Simulation summary

Formula & Method & Remark & Result \\
\hline
film of Os(0001) on rhombohedral Al2O3(0001) & r2SCAN+rVV10 with HSE06 band edges & this method failed a lab check: a barrier's change between two metals on one substrate & Schottky barrier height for electrons 3.57 eV; Schottky barrier height for holes 4.63 eV \\
film of ScB12(100) on 4H SiC(11-20) & r2SCAN+rVV10 with HSE06 band edges & this method failed a lab check: a barrier's change between two metals on one substrate & Schottky barrier height for electrons 1.63 eV; Schottky barrier height for holes 1.51 eV \\
film of Zr3Te(100) on NaCl(100), lattice match 2 & r2SCAN+rVV10 with HSE06 band edges & this method failed a lab check: a barrier's change between two metals on one substrate & Schottky barrier height for electrons 1.24 eV; Schottky barrier height for holes 5.45 eV \\
film of bcc W(100) on SrO(100) & r2SCAN+rVV10 with HSE06 band edges & this method failed a lab check: a barrier's change between two metals on one substrate & Schottky barrier height for electrons 0.561 eV; Schottky barrier height for holes 4.21 eV \\
film of Au(111) on MgGeN2(100) & r2SCAN+rVV10 with HSE06 band edges & this method failed a lab check: a barrier's change between two metals on one substrate & Schottky barrier height for electrons 2.29 eV; Schottky barrier height for holes 1.88 eV \\
film of In(110) on LiZnN(110) & r2SCAN+rVV10 with HSE06 band edges & this method failed a lab check: a barrier's change between two metals on one substrate & Schottky barrier height for electrons 0.473 eV; Schottky barrier height for holes 1.43 eV \\
TaN deposited on ZnTe(110) & r2SCAN with HSE06 band edges & this method failed a lab check: a barrier's change between two contacts on one III–V crystal; this method failed a lab check: a barrier's change between two nitrides or other such compounds on Si or Ge & Schottky barrier height for electrons 0.922 eV; Schottky barrier height for holes 1.04 eV \\
Y3Si5 on InAs(110) & r2SCAN with HSE06 band edges & this method failed a lab check: a barrier's change between two contacts on one III–V crystal; this method failed a lab check: a barrier's change between two nitrides or other such compounds on Si or Ge & Schottky barrier height for electrons -0.665 eV; Schottky barrier height for holes 0.914 eV \\
film of NbP(001) on SnF4(001) & r2SCAN+rVV10 with HSE06 band edges & this method failed a lab check: a barrier's change between two metals on one substrate & Schottky barrier height for electrons -0.110 eV; Schottky barrier height for holes 5.65 eV \\
Er deposited on AlSb(110) & r2SCAN with HSE06 band edges & this method failed a lab check: a barrier's change between two contacts on one III–V crystal; this method failed a lab check: a barrier's change between two nitrides or other such compounds on Si or Ge; 4f levels left out & Schottky barrier height for electrons 0.707 eV; Schottky barrier height for holes 0.864 eV \\
film of Au(100) on CaHBr(001) & r2SCAN+rVV10 with HSE06 band edges & this method failed a lab check: a barrier's change between two metals on one substrate & Schottky barrier height for electrons 2.22 eV; Schottky barrier height for holes 2.93 eV \\
monolayer MoS2 on Pb(100) & r2SCAN+rVV10 with HSE06 band edges & this method failed a lab check: a barrier's change between two contacts, against spectra & Schottky barrier height for electrons 0.315 eV; Schottky barrier height for holes 1.76 eV \\
Pnma HfSi(001) on I-42d SiO2(110) & r2SCAN+rVV10 with HSE06 band edges & this method failed a lab check: a barrier's change between two metals on one substrate & Schottky barrier height for electrons 3.10 eV; Schottky barrier height for holes 4.73 eV \\
Pm-3m CoAl(110) on Pm-3m SrTiO3(110) & r2SCAN+rVV10 with HSE06 band edges & this method failed a lab check: a barrier's change between two metals on one substrate & Schottky barrier height for electrons 0.118 eV; Schottky barrier height for holes 3.22 eV \\
film of Al(110) on ZnF2(100), lattice match 3 & r2SCAN+rVV10 with HSE06 band edges & this method failed a lab check: a barrier's change between two metals on one substrate & Schottky barrier height for electrons 0.760 eV; Schottky barrier height for holes 5.39 eV \\
monolayer Sb2Te3 on PdTe2 & r2SCAN+rVV10 with HSE06 band edges & this method failed a lab check: a barrier's change between two contacts, against spectra & Schottky barrier height for electrons 0.0971 eV; Schottky barrier height for holes 0.637 eV \\
film of CoSi2(111) on CaMg2Bi2(0001) & r2SCAN+rVV10 with HSE06 band edges & this method failed a lab check: a barrier's change between two metals on one substrate & Schottky barrier height for electrons 0.646 eV \\
film of MoB2(01-12) on InN(10-10) & r2SCAN+rVV10 with HSE06 band edges & this method failed a lab check: a barrier's change between two metals on one substrate & Schottky barrier height for electrons -0.771 eV; Schottky barrier height for holes 1.46 eV \\
TiN(001) deposited on Sc2Si2O7(111) & r2SCAN+rVV10 with HSE06 band edges & - & Schottky barrier height for electrons 1.15 eV \\
CoSi deposited on InAs(100) & r2SCAN with HSE06 band edges & this method failed a lab check: a barrier's change between two contacts on one III–V crystal; this method failed a lab check: a barrier's change between two nitrides or other such compounds on Si or Ge & Schottky barrier height for electrons -0.321 eV; Schottky barrier height for holes 0.571 eV \\
film of bcc W(110) on ScPO4(110) & r2SCAN+rVV10 with HSE06 band edges & this method failed a lab check: a barrier's change between two metals on one substrate & Schottky barrier height for electrons 1.86 eV; Schottky barrier height for holes 4.85 eV \\
film of Ni2Ge(100) on rhombohedral Al2O3(11-23) & r2SCAN+rVV10 with HSE06 band edges & this method failed a lab check: a barrier's change between two metals on one substrate & Schottky barrier height for electrons 4.63 eV; Schottky barrier height for holes 3.57 eV \\
TiN on CdSe(000-1) & r2SCAN with HSE06 band edges & this method failed a lab check: a barrier's change between two contacts on one III–V crystal; this method failed a lab check: a barrier's change between two nitrides or other such compounds on Si or Ge & Schottky barrier height for electrons 0.663 eV; Schottky barrier height for holes 0.752 eV \\
Dy on InGaP2(110) & r2SCAN with HSE06 band edges & this method failed a lab check: a barrier's change between two contacts on one III–V crystal; this method failed a lab check: a barrier's change between two nitrides or other such compounds on Si or Ge; 4f levels left out & Schottky barrier height for electrons 1.10 eV; Schottky barrier height for holes 0.637 eV \\